Simulation summary

Cu2In [I4/mmm] by MACE-MPA-0 (machine-learned potential) => energy relative to the Fd-3m phase 58.47 meV per atom
inverse spinel magnesium orthostannate [Imma] by DFT-r2SCAN => energy relative to the Fd-3m phase -25.02 meV per atom